Simulation summary

| compound | space group | method | near-Fermi-level density of states (DOS, window half-width ≈ 0.4 eV) [states/eV per atom] |
|---|---|---|---|
| hexagonal Pt3Si2Sr | P6/mmm | HSE12 | 0.381 |